{"formula": "RbNaZnS2", "sg": "C2/c", "xc": "r²SCAN", "formation enthalpy [eV per atom]": -1.22}